Calculated properties

Formula	Space group	Functional	Energy above competing phases [meV/atom]
KLiO	Cmce	DFT-r2SCAN	8